When the reaction O-H* + Hf(OiPr)4 → O-Hf(OiPr)3* + iPrOH (Hf(OiPr)4 = tetraisopropoxohafnium) at a full inhibitor layer of acetic acid (bound by AcOH + OH* → C2H3O2* + H2O; 3.4 per nm²) on OH-terminated amorphous SiO2 (4.1 OH nm⁻²) (1.45 nm² cell, gas at 10 Pa) is calculated with transition-state theory on r2SCAN+rVV10 (remark: not checked against measurements; from a constrained structure, not a true saddle; one patch of a glass that a learned potential made; the separated products may be too high; the slab has a lower form; the true top may be higher; with estimated vibrations), the log10 of net reaction events per site per second at 150 °C, disregarding competing reactions is 3.4, the log10 of net reaction events per site per second at 250 °C, disregarding competing reactions is 2.0 and the log10 of net reaction events per site per second at 350 °C, disregarding competing reactions is 0.8.
We ran r2SCAN on an In atom (bonded to 6 O; 2.76 Å from the defect) at interstitial H (charge -1; as a hydroxyl; nearest metals Ga at 2.4 Å, In at 2.5 Å, In at 2.6 Å, In at 2.8 Å and Ga at 3.0 Å) in a-InGaZnO4 at a low density of 4.75 g/cm³ (remark: such values missed their lab check, which had only other elements; a learned potential made the glass; it may ionize in a larger cell; metals trap two of the electrons, and in HSE06 such forms are almost never as stable as charge +1) and found that its ¹¹⁵In NQCC (C_Q) is 224 MHz and its η (EFG) is 0.32.
We ran harmonic transition-state theory on r2SCAN+rVV10//rev-vdW-DF2 on the elementary step CH3CH* + * → CH3* + CH* on Ru(0001) (remark: the same calculation in rev-vdW-DF2 missed its lab check on barriers) and found that its log10 of the forward rate constant in s⁻¹ at 200 °C is 3.2, its log10 of the forward rate constant in s⁻¹ at 300 °C is 4.9, its log10 of the forward rate constant in s⁻¹ at 400 °C is 6.1 and its lg(k_rev/s⁻¹) at 300 °C, site-normalised, unit coverages is -0.9.
We ran rev-vdW-DF2 on the reaction CH3OH* + Cl* → CH3O* + HCl* on the Rh(111) surface (remark: this method missed its lab check; only an estimate, as no saddle converged) and found that its activation energy relative to the separately adsorbed reactants is 1.53 eV.
We ran r2SCAN on Mn at the Si position in cubic cobalt disilicide (Fm-3m, #225) and found that its q_Bader(Mn) is 0.67 e, its Mn magnetic moment is 2.86 μ_B, its trace of the relaxation volume tensor is 2.1 Å^3, its shortest manganese-cobalt distance is 2.31 Å and its shortest manganese-silicon distance is 2.67 Å.
We ran DD-PBE0 on N on O's site in amorphous In-Ga oxide (In:Ga = 1:2) (at an O site originally bonded to Ga at 1.79 Å, Ga at 1.83 Å, Fermi level at the conduction band minimum, against ½N2 and ½O2) (remark: a learned potential made the glass; not checked against measurements, and a related check on crystals missed; a single hole may be bound too weakly; one site in one model) and found that its charged-state formation energy (q = 0) is 4.61 eV.
We ran r2SCAN on the asymmetric 48.9° grain boundary (1 -4 0)/(-10 -2 7) (Σ51) in CsCl-type ScAl (remark: a lower structure may exist; may depend on the cell's size) and found that its excess volume per area, ΔV/A is 0.41 Å, its nearest-neighbor Al-Al distance (shortest) is 2.57 Å, its minimum Al-Sc internuclear distance is 2.73 Å and its nearest-neighbor Sc-Sc distance (shortest) is 2.97 Å.
We ran PBEsol on HSE06 geometries on Cu at the Zr position in baddeleyite (zirconium oxide) (charge +2, spin 3/2, about C1 symmetry, nucleus: O with 3 Zr at 2.09 to 2.16 Å, 3.93 Å from the atom with the most spin) (remark: a lower, rearranged state exists; the ground state is unsure) and found that its a_iso(¹⁷O) is -1.39 MHz, its ¹⁷O dipolar hyperfine coupling T (A∥ = a_iso + 2T) is -4.54 MHz and its spin density integrated over the atom's Voronoi cell is 0.094 electrons.